Compound  Symmetry  System  Method  Remark  Result
YOF (yttrium oxyfluoride)  P2_1/c, no. 14  -  r2SCAN+U ΔSCF, scaled to measurement  -  estimated lowest 4f→5d absorption energy of Ce³⁺ 3.53 eV
GeMoS2Cl4  P312, no. 149  -  HSE06  -  calculated band gap E_g 2.16 eV
ErScNi  P-62m, no. 189  hydrogen interstitial  r²SCAN  4f moments left out  binding energy of a single interstitial H atom 0.86 eV; relaxation volume Ω_rel of an interstitial hydrogen atom 1.4 Å3; net cell magnetic moment change ΔM for one added H atom 0.00 Bohr magnetons
InAl4Sb5  Imm2  -  r2SCAN+rVV10  -  crystallographic density D_x 4.57 g/cm³; decomposition energy (negative if stable) 3 meV per atom; E_coh 3.39 eV per atom
LaMo6O12  I4/m, no. 87  -  HSE06  -  crystallographic density D_x 7.17 g/cm³
Zr2VSi2  P4/mbm, no. 127  -  r²SCAN  -  heat of formation -0.82 eV per atom
Co3Ir  P-1, no. 2  -  r²SCAN  -  maximum on-site magnetic moment 2.01 Bohr magnetons; μ_0M 1.46 T; spin polarization ratio at the Fermi energy (absolute value) 45 %; E(lowest non-FM order) − E(FM) 26 meV per magnetic atom
W2AlB2  P4/mbm, no. 127  -  r²SCAN  -  magnetic moment 0.00 μB per atom